First-principles data

crystal; symmetry; theory; result
hexagonal NaLaCu2P2; #194; DFT (r2SCAN); volume 19.1 Å^3/atom
Ga2SO2(SO4)2F2; C2; r²SCAN+rVV10; volume 13.4 Å^3/atom
hexagonal Ba2NiIrO6; #186; r²SCAN+U; "maximum atomic magnetic moment μ_max 1.66 μB; magnetization 0.00 T; energetic preference for ferromagnetism over the lowest-lying alternative ordering -25 meV per magnetic atom"
monoclinic SmI2Br; #12; r²SCAN+rVV10; E_form -1.77 eV atom⁻¹